We ran DD-RSH-CAM on Si on N's site in YAl3N4 [Cm] (an ordered alloy, on the 2a site with 4 Al neighbours at a mean 2.02 Å) (remark: this charge state isn't settled) and found that its d<sub>min</sub>(Si–N), q = +3 is 1.76 Å and its off-center displacement of Si (charge state +3) is 2.00 Å.